Nb6Mn6ZnGaSi4 [P3], (11-20) surface
functional: r²SCAN
surface energy σ: 2.42 J m-2

Ca2Y2O5 [P21/m]
functional: r²SCAN
magnetic moment per atom: 0.00 Bohr magnetons per atom

MoNiIrSi2 [Pnma]
functional: the learned potential PET-OMATPES, at its own relaxed structure and not DFT's
MLIP-relaxed volume: 13.28 A^3/atom
MLFF-predicted E_form after MLFF relaxation: -0.403 eV per atom
ML-potential decomposition energy (negative if stable, all structures relaxed with the same potential): 180 meV per atom

YAg2ScO4 [P2/c, #13]
functional: r²SCAN
E_f: -2.48 eV per atom